{"compound": "ordered In0.5Ga0.5Se", "space_group": "No. 8", "system": "two-dimensional structure, 3 layers", "method": "r2SCAN+D3(BJ)", "remark": "doubtful", "conduction band minimum below the vacuum level [eV]": 3.85}